Computed values

The etch step (*O)(*Si)(*SiF)SiF + HF(g) → (*O)(*Si)SiF2 + *SiHF (HF breaking the Si-Si dimer bond; O inserted in one of its back bonds) on F-Si(100) surface (2×1, 1 F on each dimer atom) (cell area 1.18 nm²) was studied in transition-state theory on HSE06-D3(BJ)//r2SCAN+rVV10 with a ωB97M-V cluster correction (remark: r2SCAN+rVV10 missed its lab check on barriers), where its log10 of the rate of crossing the barrier in s⁻¹ (from the gas at 1 Torr, per free site, 25 °C) equals -19.0, its log10 of the rate of crossing the barrier in s⁻¹ (from the gas at 1 Torr, per free site, 250 °C) equals -9.5, its log10 of the rate of crossing the barrier in s⁻¹ (from the gas at 1 Torr, per free site, 600 °C) equals -4.3, its log10 of the rate constant of crossing the barrier in s⁻¹ (from the adsorbed state, 25 °C) equals -15.0, its log10 of the rate constant of crossing the barrier in s⁻¹ (from the adsorbed state, 250 °C) equals -3.5 and its log10 of the rate constant of crossing the barrier in s⁻¹ (from the adsorbed state, 600 °C) equals 2.6.